TaV3(110) surface (Fm-3m) was studied in r²SCAN, where its surface energy γ equals 2.5 J m-2.
ZrTa3C4 (Cmmm) was studied in r²SCAN, where its D_calc equals 12.29 g/cm^3, its energy above the lowest-energy combination of other phases equals 0 meV per atom, its cohesive energy of the solid equals 8.29 eV per atom and its DOS(EF) equals 0.29 per eV per atom.